We ran DD-r2SCANH on a neutral P-on-As antisite (site 1 of 4) in Ga7P3As4 (Imm2) (28-atom cell) and found that its computed maximum gap around the Fermi energy is 1.966 eV and its computed E_gap (HOMO-LUMO) is 1.966 eV.
We ran DFT-PBEsol on neutral interstitial H in VTi₃Ge₄Si₄ (C2, #5) (supercell size: 36 atoms, reference: pure elements) and found that its E_f is 0.4 eV.